the gas-phase oxidative addition MoCl4 + Cl2 → MoCl6 was studied in PBE0-D3(BJ)//ωB97X-D3(BJ) (remark: the same calculation in ωB97M-V missed its lab check on activation energies), where its activation enthalpy at 298 K (from separated reactants, triplet path) equals 63.3 kJ/mol.
the gas-phase abstraction Rh(EtCp)(chd) + CH3 → Rh(cyclo[C(CHCH3)CHCHCHCH])(chd) + CH4 (chd: 1,3-cyclohexadiene) was studied in ωB97M-V//ωB97X-D3(BJ) (remark: this method missed its lab check on activation energies), where its activation enthalpy at 298 K (from separated reactants, doublet path) equals 37.1 kJ/mol.
the protolytic cleavage of a ligand from RuF5 by HN(CH3)2 yielding Ru(N(CH3)2)F4 and HF in the gas phase was studied in PW6B95-D3(BJ)//ωB97X-D3(BJ) (remark: the same calculation in ωB97M-V missed its lab check on activation energies), where its activation enthalpy at 298 K (from separated reactants, quartet path) equals -105.2 kJ/mol.
Within ωB97M-V//ωB97X-D3(BJ), the homogeneous gas-phase protolytic reaction between SiHF2CH3 and HF producing SiHF3 and CH4 (remark: this method missed its lab check on activation energies) is found to have an activation enthalpy at 298 K (from separated reactants, singlet path) of 127.3 kJ/mol.